DFT results

1. rhombohedral GaVC2 [R3m, rhombohedral]: LDA CBM effective mass 0.56 m_e
2. orthorhombic monostrontium ruthenate [Cmcm, orthorhombic], point defect V_O^0 (5-fold site), 30-atom cell: PBEsol maximum host-atom displacement 0.122 Å
3. Pb4S2SeTe [C2/m]: PET-OMat-S (machine-learned potential) average volume per atom 29.8 A^3/atom
4. monoclinic lutetium orthoniobate [P2/c, monoclinic]: PBE average volume per atom 11.8 A^3/atom
5. rhombohedral CrPI [R3m, rhombohedral]: LDA (remark: doubtful: it includes the strain energy of another functional's geometry) ΔE_f 0.02 eV atom⁻¹
6. wurtzite magnesium monoxide, point defect V_O^0, 36-atom cell, Mg-rich: MACE-MPA-0 (machine-learned potential) energy of formation 1.12 eV
7. Fe, (001) film, about 7 Å thick, with Ti for the outermost Fe: PBE (remark: doubtful) total magnetic moment per atom 0.83 Bohr magnetons per atom
8. trigonal HfZrCN [P3m1, trigonal], point defect V_C^0, 36-atom cell, from the pure elements: PBEsol energy of formation 0.68 eV
9. orthorhombic Ge2N2O [Cmc21, orthorhombic], (010) surface, 8.7 Å film: PBE+D3 IP 6.44 eV
10. trigonal Ge5Si2C [P3m1, trigonal], (11-20) surface, 9.4 Å film: PBE calculated E_g (direct) 0.296 eV
11. trigonal K2PtC2 [P-3m1, trigonal], (11-20) surface, 7.6 Å film: r2SCAN electron affinity (EA) 2.18 eV
12. w-indium mononitride, (10-10) surface, 6.1 Å film: HSEsol calculated bandgap energy 1.34 eV; vs expt.: bulk InN (wurtzite, P63mc): band gap 0.69 eV (298 K)
13. trigonal AlBN2 [P3m1, trigonal], point defect Si_B (site 1 of 4), 25% Si: PBEsol (remark: doubtful) total spin magnetic moment of the cell 0.388 μ_B, maximum site-projected spin moment 0.046 μ_B
14. Sb3GaSe4Te2, ultrathin sheet: PBE (remark: doubtful) IP 5.09 eV
15. rhombohedral Sc3InN4 [R-3m, rhombohedral], (11-20) surface, 8.0 Å film: PBEsol IP 3.75 eV
16. orthorhombic titanium(II) selenide [Pnma, orthorhombic], (100) surface, 9.6 Å film: PBEsol electron work function 4.72 eV